Computed values

* AuAg₂Sn₄ (C2/m), under biaxial strain of +1.5% in the (001) plane: r2SCAN calculated band gap 0.00 eV
* AuInSn (P4mm), at a pressure of 4 GPa: PBEsol calculated band gap 0.00 eV
* C9H9ClO3 (P21): RS-DDH calculated band gap 6.05 eV
* C4H5N3O5 (P-1): HSE06+D3(BJ) calculated band gap 3.65 eV
* OsS₂Br₁₂ (C2/m), at a pressure of 1 GPa: r2SCAN+rVV10 calculated band gap 0.46 eV
* KHI2 (R-3m): HSE06 calculated band gap 4.75 eV
* AuRhO₂ (R-3m), shear strain of +5.4% between the [1-100] and [0001] directions: r2SCAN calculated band gap 0.62 eV
* UCu₂P₂ (P-3m1), under biaxial strain of +1.5% in the (10-10) plane: TM calculated band gap 0.00 eV
* CO₂ (P4₂/mnm): HISS calculated band gap 9.32 eV
* TaAlRu (Pmma): HSE06 calculated band gap 0.00 eV
* Cd3Hg2S5 (Imm2): HSE06 calculated band gap 1.30 eV
* Ge₇C (Pmm2), under biaxial strain of +2% in the (010) plane: HSE06 calculated band gap 0.00 eV